Simulation summary

compound  space group  method  result
RuNbB  #51  r2SCAN  α_sol (flat surface) 43 %; T_vis (daylight, 10 nm thick film) 13 %; −ε1/ε2 at 633 nm 0.00; optical reflectivity at a wavelength of 633 nm 58 %; reflectance contrast between polarisations at 633 nm 5 points; mean interband contribution to Im ε between 800 and 2500 nm 27.6
RuZnLaSrO6  #216  HSE06  calculated VBM–CBM gap 2.40 eV
VMnSbO6  #60  r²SCAN+U, with HSE06's ε∞  static dielectric constant 14.3
AlInZnO4  #63  r2SCAN  shear modulus G 70 GPa; Young's modulus 185 GPa